At the r²SCAN+rVV10 level, an unsupported 6-cation-layer HfO2 (-111) slab cleaved from the monoclinic P21/c phase (adsorbate-free, 1 Mg substituted for Hf and 1 O removed per 44 Å² cell, Mg at surface cation sites) (remark: not checked against measurements) shows a solution energy (taking up rock-salt MgO and giving off monoclinic HfO2) of 0.295 eV per Mg and a change on doping in the vacuum-level step (face near the dopants minus far face) of -0.30 eV.